| formula | space group | case | method | remark | result |
|---|---|---|---|---|---|
| SiCl2F2 adsorbate on Si-terminated RhSi(011) with the MnP structure (lattice axes b < a < c) | - | - | r2SCAN+rVV10//rev-vdW-DF2 | the same calculation in rev-vdW-DF2 missed its lab check on binding energies | harmonic free energy of adsorption at 10 Pa (200 °C) 0.75 eV; harmonic free energy of adsorption at 10 Pa (300 °C) 0.99 eV; harmonic free energy of adsorption at 10 Pa (400 °C) 1.22 eV |
| perovskite CaTiO3 with 1 Sn for Ti in 8 formula units | - | stress-free, space group P1, pseudocubic axes a ≤ b ≤ c, single domain at 0 K and fixed strain | DFT (LDA) | the same calculation in r2SCAN+rVV10 missed its lab check; functionals disagree on how polar it is; r2SCAN+rVV10 overestimates undoped CaTiO3's permittivity | permittivity between fields of ±1 MV/cm (along a) 124; polarization induced by 1 MV/cm (along a, in the stiffer sense) 10.86 μC/cm²; energy density stored at 1 MV/cm (along a, in the stiffer sense) 4.54 J/cm³; polarization induced by 1 MV/cm (along a, in the softer sense) 10.94 μC/cm²; energy density stored at 1 MV/cm (along a, in the softer sense) 4.57 J/cm³ |
| Al3Nb | I4/mmm | off-center Cl on Nb's site, D022 structure | DFT-r2SCAN | not checked against measurements | formation energy relative to that of Cl's most stable site (extreme Al-rich limit, where a native defect costs no energy) 0.00 eV; formation energy relative to that of Cl's most stable site (extreme Nb-rich limit, where a native defect costs no energy) 1.33 eV; formation energy relative to that of Cl's most stable site (chemical potentials midway between their two extremes) 0.00 eV |
| SiCl4/Mo(321) adsorption system | - | - | detailed balance with unit sticking on optB88-vdW//rev-vdW-DF2 | the same calculation in rev-vdW-DF2 missed its lab check on binding energies; some starts fell apart, so it may be short-lived | log10 of the desorption rate constant in s⁻¹ (200 °C) 7.1; log10 of the desorption rate constant in s⁻¹ (300 °C) 8.4; log10 of the desorption rate constant in s⁻¹ (400 °C) 9.4 |
| low-density amorphous InGaZnO4 (5.24 g/cm³) with one O atom replaced by N | - | O site with d(O–Ga) = 1.91 Å, d(O–Zn) = 1.95 Å, d(O–In) = 2.17 Å in the defect-free cell | DFT-HSE06 | a learned potential made the glass; not checked against measurements, and a related check on crystals missed; the RPA puts such levels lower in energy; one site in one model | transition level below conduction band (+1/-1) 1.47 eV |
| silicon carbide | F-43m, #216 | 1/2[1-10](111) slip, shuffle set | HSE06 on r2SCAN geometries | not checked against measurements | unstable stacking fault energy (also relaxed sideways) 3830 mJ/m² |
| hydrogenated amorphous silicon carbide (a-SiC:H, 42 at.% H, Si40C44H60 cell) | - | reaction Si-Si + H2 → Si-H + H-Si of one molecule with one Si-Si bond, at one 2.4 Å bond picked for a low transition state, with the attacked Si bonded to 3 C and 1 Si, and the leaving Si to 3 C and 1 Si at angles of 96°, 101° and 118° to the bond, at the transition state | r2SCAN+rVV10 | the glass is a bond-switching model; other bonds change too; the highest of 2 saddles | imaginary wavenumber with the rest of the glass held still 1004 cm-1; distance from the attacked Si to the leaving Si 2.79 Å; distance from the attacked Si to the molecule's attacking H 1.77 Å; distance from the molecule's attacking H to the transferred H 1.22 Å; distance from the leaving Si to the transferred H 2.30 Å |
| MoCl3/Mo3Si(110) (Si-terminated) | - | - | detailed balance with unit sticking on RPBE//rev-vdW-DF2 | the same calculation in rev-vdW-DF2 missed its lab check on binding energies | log10 of the desorption rate constant in s⁻¹ (200 °C) -7.2; log10 of the desorption rate constant in s⁻¹ (300 °C) -2.8; log10 of the desorption rate constant in s⁻¹ (400 °C) 0.3 |
| Cl-loss channel forming GaBr2⁻ in DEA to gaseous GaClBr2 | - | - | ωB97M-V//ωB97X-D3(BJ) | not checked against measurements | thermochemical threshold energy at 0 K 0.87 eV |
| the reaction H2* + F* → HF* + H* on W(110) | - | - | optB88-vdW//rev-vdW-DF2 | not checked against measurements | reaction energy (each species adsorbed separately) 0.65 eV |
| pristine Cu(111) | - | surface Cu atom (bonded to 9 Cu, and to C of the adsorbate; 0.1 Å above the adsorbate-free surface's top heavy atom; one of 3 alike) beside the adsorbed product of the step Mo(CO)6 → Mo(CO)5* + CO*, adsorbed at a surface density of 1.14 × 10¹⁴ per cm² | RPBE ΔSCF on r2SCAN+rVV10 geometries | its lab check passed, but had no case like this; the product may have lower forms | core-level Cu 2p3/2 binding energy (from the Fermi level, calibrated to one measured line) 933.00 eV; core-level Cu 2p3/2 binding-energy shift (relative to the substrate's own line) 0.19 eV |
| ionizing collision of an electron with a free Mg(CF3)Cl molecule producing Mg(CF3) + Cl⁺ + 2e | - | - | PBE0-D3(BJ)//ωB97X-D3(BJ) | not checked against measurements | thermochemical threshold energy at 0 K 17.58 eV |